Simulation summary

Task: estimate the r²SCAN result for nitrogen on the oxygen site near the interface of a-SiO2 on a-InGaZnO4 (z = 2.5 Å into a-InGaZnO4 (z = 0 at interface 1), bonding neighbors: 1 Ga, 1 In, 1 Zn) (remark: one site in one model; a metastable level in HSE06; the glass itself may hold the carrier; a nearby site is lower; a lower state of another sort isn't counted; includes a wider rearrangement of the stack; not converged with the cell's size; an unsure charge correction; its depth differs with its charge; the same calculation in HSE06 missed its lab check).
Answer: +5/+4 trap level above the valence band edge of amorphous InGaZnO4 1.03 eV